Simulation summary

According to DFT-HSE06, InAl2GaAs2Sb2 (No. 6) (remark: doubtful: it includes the strain energy of another functional's geometry) has a mixing enthalpy with respect to Pm InGa3As2Sb2 and Pm InAl3As2Sb2 of 1.653 meV per atom. At the DFT-PBEsol level, TiSiC2 (P63mc) (remark: doubtful) shows a mean electronic dielectric constant ε_∞ of 15.02. At the DFT-r2SCAN level, the (010) face of Al4PAsSb2 (No. 8) (film thickness 6.2 Å) shows a CBM depth below vacuum of 4.97 eV. At the rev-vdW-DF2 level, an ultrathin sheet of TiSnS4 (No. 10) (2 ML) (remark: doubtful) shows an average DOS within approximately ±0.2 eV of the Fermi level of 0.187 states/eV per atom. According to PET-OMat-S (machine-learned potential), ordered PdTe0.5Se0.5 (No. 187) has a mean atomic volume of 20.5 Å^3/atom. According to PBEsol+U, the (010) face of ordered Hf0.5Ti0.5O2 (No. 11) (film thickness 3.8 Å) (remark: doubtful: it includes the strain energy of another functional's geometry) has a surface energy γ of 0.55 J m⁻². According to EAM (force field), L12 Ag3Au (Pm-3m) has a mean atomic volume of 16.8 Å^3/atom. At the DFT-PBE level, Fe4Co6MnNi5 (No. 69) shows a total magnetic moment per atom of 1.63 μB/atom.